Simulation summary

Formula  Symmetry  Case  Method  Calculated band gap [eV]
(101̄0) Fe₂Co surface  No. 164  10.3 Å film  hybrid DFT (HSE06)  0.00
(0001) Au₃In₃Sb surface  No. 148  11.2 Å film  HSEsol  0.00
YLuSc2InN5  C2  -  hybrid DFT (HSE06)  1.86
Au5CuBi4  -  (110) film, about 12 Å thick, with Sb for the outermost Bi  hybrid DFT (HSE06)  0.00
(112̄0) Ta₂CN surface  No. 187  4.5 Å film  hybrid DFT (HSE06)  0.00
(112̄0) Ta₂WMoC₄ surface  No. 156  4.4 Å film  DFT (PBEsol)  0.00
(010) In₄NP₂As surface  No. 8  4.0 Å film  DFT (r2SCAN)  2.00
(100) BaPd₂InGe surface  No. 129  6.7 Å film  hybrid DFT (HSE06)  0.00